DFT results

Calculations on the (100) surface of NiRhSb₂Sr (P4/nmm) (8.9 Å thin film) with PBEsol yield a calculated VBM–CBM gap of 0.00 eV.
With rVV10, we obtain for a two-dimensional structure of GeO (Pca2₁) (1 ML) a calculated VBM–CBM gap of 3.16 eV.
Calculations on the (10-11) surface of MgNi6Ge6 (P6/mmm) (3.8 Å film) with HISS yield a calculated VBM–CBM gap of 0.00 eV.
Calculations on the (100) surface of Br₂Cl₄Fr₂Po (I4/mmm) (7.7 Å thin film) with HSE12 yield a calculated VBM–CBM gap of 4.41 eV.
With PBEsol+D3(BJ), we obtain for the (100) surface of InGa2AsSb2 (Imm2) (8.6 Å film) a calculated VBM–CBM gap of 0.84 eV.
With r2SCAN, we obtain for the (100) surface of Ga₃NiSr (I4mm) (10.7 Å thin film) a calculated VBM–CBM gap of 0.00 eV.
With HSE03, we obtain for the (101) surface of BiF₄Li (I4₁/a) (9.6 Å thin film) a calculated VBM–CBM gap of 6.13 eV.
With HSE06, we obtain for Al₄BaO₇ (P6₃/m) a calculated VBM–CBM gap of 6.44 eV.
With r2SCAN+SOC, we obtain for the (100) surface of CuGaSi₂Sr (I4̄m2) (6.4 Å thin film) a calculated VBM–CBM gap of 0.00 eV.
Calculations on the (100) surface of Al₃Ti₂Zn (Cmmm) (3.8 Å thin film) with HSE06 yield a calculated VBM–CBM gap of 0.00 eV.
With HSEsol+SOC, we obtain for the (110) surface of Ag₂In₃Sn₂ (C2/m) (8.4 Å thin film) a calculated VBM–CBM gap of 0.00 eV.
Calculations on IrO₄Rb₄ (C2/m) with HSE06 (remark: doubtful: two programs disagree under PBEsol) yield a calculated VBM–CBM gap of 2.25 eV.
With r2SCAN, we obtain for CaIn₇Ir₂ (I4/mmm) a calculated VBM–CBM gap of 0.00 eV.
With r2SCAN+D4, we obtain for a two-dimensional structure of BiSbSeTe₂ (R3̄m) (3L) a calculated VBM–CBM gap of 0.60 eV.
Calculations on Ag₂BiK₄Sb (Amm2) with WC yield a calculated VBM–CBM gap of 1.10 eV.
Calculations on GeTe₂Y₃ (C2/m) with HSE06 yield a calculated VBM–CBM gap of 0.00 eV.
Calculations on the (112̄0) surface of Ni₆Pt (R3̄m) (5.1 Å thin film) with PBEsol yield a calculated VBM–CBM gap of 0.00 eV.
Calculations on Al₄Rh₃ (R3̄m) with HISS yield a calculated VBM–CBM gap of 0.00 eV.
Calculations on a two-dimensional structure of Mo₅S₇SeTe₂ (Cm) (1 ML) with HISS yield a calculated VBM–CBM gap of 2.00 eV.
With HSE06, we obtain for Cl₆CsI (R3̄m) a calculated VBM–CBM gap of 3.06 eV.
Calculations on As₂CaP₄Sr (P1) with OFR2 yield a calculated VBM–CBM gap of 0.51 eV.
Calculations on Co₂MgO₃ (Immm) with HSE06 (remark: not the ground state) yield a calculated VBM–CBM gap of 3.22 eV.
With PBEsol, we obtain for Cd₂S₂SeTe₃Zn₄ (C2) a calculated VBM–CBM gap of 0.00 eV.
Calculations on AuLaSTe (R3̄m) with optB86b-vdW yield a calculated VBM–CBM gap of 0.00 eV.